{"compound": "Hf2Se8SnZr", "space_group": "No. 121", "method": "PBE", "mean atomic volume [Å3/atom]": 25}
{"compound": "Mo3ReS7Te", "space_group": "No. 8", "system": "+2.25% biaxial strain in the (100) plane", "method": "PBE+D3(BJ)", "mean density of states in a window of roughly ±0.4 eV centred on E_F [states/eV per atom]": 0.258, "E_strain [meV/atom]": 11.50, "direction-averaged in-plane stress σ_ip (positive for tension) [GPa]": 4.379}
{"compound": "CsHSO4", "space_group": "P21/c", "system": "-2.4% uniaxial strain along [100], other dimensions held", "method": "SevenNet-0 (machine-learned potential)", "E_strain [meV/atom]": 0.784, "uniaxial stress (tension positive) [GPa]": -0.641}
{"compound": "rock-salt GeS", "space_group": "Fm-3m", "method": "PBE", "enthalpy of formation [eV atom⁻¹]": -0.2, "experiment": "GeS (Pnma): formation enthalpy = -69 kJ/mol, or -0.358 eV/atom (298 K)"}
{"compound": "lanthanum orthoferrite", "space_group": "No. 160", "method": "revTPSS", "remark": "doubtful", "directionally averaged hole effective mass (harmonic mean) [mₑ]": 0.698}
{"compound": "MgCo6Ge3Si3", "space_group": "P-6m2", "system": "+2.4% biaxial strain in the (0001) plane, other dimensions held", "method": "PET-OMat-S (machine-learned potential)", "E_strain [meV/atom]": 15.19, "direction-averaged in-plane stress σ_ip (positive for tension) [GPa]": 7.630}
{"compound": "CuNiTi2", "space_group": "No. 11", "method": "PET-OMat-S (machine-learned potential)", "arithmetic mean of the Voigt and Reuss shear moduli [GPa]": 60.62, "Young's modulus (Voigt–Reuss–Hill average) [GPa]": 158.4, "experiment": "CuNiTi2 (amorphous): Young's modulus = 93 GPa"}
{"compound": "CdMgO6Sn2", "space_group": "No. 146", "system": "+1.2% biaxial strain in the (11-20) plane", "method": "MACE-MPA-0 (machine-learned potential)", "E_strain [meV/atom]": 2.398, "direction-averaged in-plane stress σ_ip (positive for tension) [GPa]": 2.514}
{"compound": "BrCs2I", "space_group": "No. 123", "method": "BLYP", "enthalpy of formation [eV atom⁻¹]": -2.0}
{"compound": "NbO6Pb2Zr", "space_group": "No. 123", "method": "PBEsol", "mean density of states in a window of roughly ±0.2 eV centred on E_F [states/eV per atom]": 0.438}
{"compound": "BiSSbTe2", "system": "isolated sheet", "method": "PBE+SOC", "remark": "doubtful", "electron affinity χ [eV]": 5.4}
{"compound": "Ni3Sc", "space_group": "No. 221", "system": "on the lattice of ScPd3", "method": "PET-OMat-S (machine-learned potential)", "bulk modulus B_0 [GPa]": 34}
{"compound": "TiZr2N3", "space_group": "P-3m1", "method": "PBE", "enthalpy of formation [eV atom⁻¹]": -1.7}
{"compound": "Fe3Ni8Pt", "space_group": "No. 47", "system": "-3% biaxial strain in the (001) plane", "method": "PBEsol", "mean atomic volume [Å3/atom]": 11}
{"compound": "AlN3ScY", "space_group": "No. 107", "system": "at 3 GPa", "method": "PBE", "relative volume change [%]": -1.731}
{"compound": "Al2Bi2Ga3Sb3", "space_group": "No. 160", "method": "MACE-MPA-0 (machine-learned potential)", "enthalpy of formation [eV atom⁻¹]": -0.1}
{"compound": "MoO6W", "space_group": "No. 99", "method": "HSE06", "calculated energy band gap [eV]": 1.2}
{"compound": "AsIn2Sb", "space_group": "No. 156", "method": "PBE", "mean nearest-neighbor separation [Å]": 2.734, "unit-cell edge length a [Å]": 4.525, "unit-cell edge length c [Å]": 7.450, "avg. NN distance at the In site (4 neighbors) [Å]": 2.780}
{"compound": "As2In7N2P3", "space_group": "No. 44", "method": "PET-OMat-S (machine-learned potential)", "remark": "without LO-TO splitting", "top zone-centre optical mode [cm^-1]": 398}
{"compound": "B4CoFe3", "space_group": "No. 6", "method": "PBEsol", "net magnetic moment μ [μB per atom]": 0.4}
{"compound": "InPdSn2", "space_group": "No. 164", "method": "PET-OMat-S (machine-learned potential)", "bulk modulus B_0 [GPa]": 53}
{"compound": "Al3As5In2", "space_group": "No. 160", "system": "+3% biaxial strain in the (0001) plane", "method": "LDA", "mean atomic volume [Å3/atom]": 25}
{"compound": "La2O7TaY", "space_group": "No. 65", "method": "PBEsol", "remark": "doubtful: it includes the strain energy of another functional's geometry", "enthalpy of formation [eV atom⁻¹]": -3.3}
{"compound": "ferroelectric LN", "system": "+1% uniaxial strain along [11-20]", "method": "PBEsol", "average strain perpendicular to the loading direction [%]": -0.220}